DFT results

## KOH·3H2O (Amm2)
HSE results
calculated least direct gap: 6.04 eV

## Be2MnI6 (Ibam)
r2SCAN+U results
volume: 39.6 Å³/atom